First-principles data

Calculations on CoIrMnPb (F-43m) (on the lattice of MnIrCoGe) with r2SCAN yield a calculated E_gap of 0.00 eV.
Calculations on AlGaTe2 (I4/mcm) with WC yield a calculated E_gap of 0.33 eV.
With OFR2, we obtain for As2GaIn3N2 (Pmm2) a calculated E_gap of 0.00 eV.
With HSE06, we obtain for Pd2PtSc4Zn (R-3m) a calculated E_gap of 0.00 eV.